| Crystal | Case | Theory | Remark | Quadrupole interaction constant C_Q of the ⁷¹Ga nucleus [MHz] |
|---|---|---|---|---|
| amorphous In-Ga-Zn-O (In:Ga:Zn = 1:4:1) | Ga atom (bonded to 4 O; to 5 O without the defect; 2.46 Å from the defect) at interstitial H (charge -1; as a hydroxyl; nearest metals Ga at 2.4 Å, In at 2.4 Å, Ga at 2.5 Å, Zn at 2.6 Å and Ga at 2.7 Å) | HSE06 on r2SCAN geometries | such values missed their lab check; a learned potential made the glass; metals trap two of the electrons, and in HSE06 such forms are almost never as stable as charge +1 | 16.2 |